Compound & Case & Method & Remark & ¹⁷O C_Q [MHz] & Asymmetry parameter η of the electric field gradient tensor \\
\hline
InGaZnO$_{4}$ (amorphous, quench rate = 270 K/ps) & O atom (bonded to 3 In and 1 Zn; to 3 In and 2 Zn without the defect; 3.16 Å from the defect) at an O vacancy (charge 0; the missing O was bonded to 2 In and 2 Zn; nearest metals In at 1.4 Å, Zn at 2.0 Å, Zn at 2.0 Å, Zn at 3.3 Å and Ga at 3.3 Å) & r²SCAN & such values missed their lab check; a learned potential made the glass; the structure isn't a minimum in HSE06; includes a lasting rearrangement of the glass & -1.79 & 0.84 \\